[PBE0-D3(BJ)//ωB97X-D3(BJ)] post-reaction complex of the ligand exchange NbI5 + AlH3 → NbHI4 + AlH2I in the gas phase, spin multiplicity 1 (remark: not checked against measurements): enthalpy at 298 K relative to the separated reactants = -189.4 kJ/mol